Calculated properties

We ran HSEsol on K3SbTe3 (space group P2_13) and found that its calculated band gap is 2.4 eV.